Calculations on the (110) surface plane of cubic MgO (magnesium monoxide) [Fm-3m, #225] (slab thickness 16.3 Å, stepped termination, in-plane cell 4.20 Å × 5.93 Å) with r2SCAN (remark: may be a surface state) yield a depth of the highest filled level below the vacuum level of 5.42 eV.